* wurtzite GaN (P6_3mc, #186), Cd(Ga)–Si(Ga) pair, charge +1, spin 1/2, about C1 symmetry, nucleus: Cd with 4 N at 2.13 to 2.27 Å, part of the defect, 2.27 Å from the atom with the most spin: DD-PBE0 on HSE06 geometries local spin population from Voronoi analysis 0.041 electrons
* bare InP(110) surface, In atom (in C2H6In; bonded to 2 C, and to P and In of the surface) of reacted InMe3 (split into C2H6In (on In and P) and CH3 (on P)), coverage 0.68 per nm²: PBEsol ΔSCF on r2SCAN+rVV10 geometries (remark: not checked against measurements; other products may be lower) BE(In 3d5/2) − BE(In 3d5/2, In bonded to 3 C in gaseous InMe3) -2.02 eV
* 4H-SiC(0001) slab with one OH adsorbed on every first-layer Si atom, band of the O-H stretch of hydrogen-bonded OH bonded to Hf and Si (the lower in wavenumber of 2 such; one mode per cell) at the reacting site after the step O-H* + Hf(NMe2)4 → O-Hf(NMe2)3* + HNMe2, 1.0 nm² cell: r2SCAN+rVV10 (remark: an idealized termination; the product may have lower forms) average length of the stretching bonds 0.983 angstrom, longitudinal interatomic force constant (Cartesian IFC) of the bond 40.2 eV/Å², d(H···O) 1.96 angstrom
* aqueous oxidation of the Si-Si bond of SiH(NH2)2-SiH3 (a cluster model of silicon-rich nitride) by H2O2, 3 further explicit waters, etchant at 1 mol/L, multistep oxidation: DLPNO-CCSD(T)/CBS//B3LYP-D4 plus ωB97M-V/SMD solvation (remark: this method missed its lab check; the change with temperature is unreliable; rough, as its top isn't a saddle) log10 of the Eyring rate constant per bond (s⁻¹) at 80 °C and 1 M etchant 1.5
* TaBr5* dissociation into TaBr4* and Br* on Si-terminated TaSi2(10-12) with 6.5 preadsorbed I atoms per nm², 1.53 nm² cell: rev-vdW-DF2 (remark: this method missed its lab check on clean surfaces' barriers; the surface itself rearranges; an adsorbed state may be short-lived; the layer rearranges into a higher form than its reference, and a lower one may exist; the search may have missed a lower arrangement of the layer; only an estimate, as no saddle converged) ETS − EIS, with the adsorbed reactant as initial state 1.58 eV
* ScAl (Pm-3m, #221): PBEsol on rescaled r2SCAN geometries (remark: not checked against measurements) area-normalised bulk conductance in the ballistic limit ([011] direction, 300 K) 0.381 ×10¹⁵ S/m²
* diffusion of the pair of substitutional Cu and a vacancy on Ni sites along the (110) twin boundary in MnP-type NiSi: DFT-PBEsol (remark: not checked against measurements) Em along [001] 2.14 eV, Em along [1-10] 2.14 eV, lowest-direction migration energy relative to bulk -0.38 eV, migration barrier in the easiest direction minus the bulk's, plus the segregation energy -0.98 eV
* Au monomer at an A step (square microfacet) on Os(0001): r2SCAN+rVV10 (remark: this method missed its lab check on metal adatoms) step-foot adsorption energy, E_ads = E(slab+atom) − E(slab) − E(atom) -4.609 eV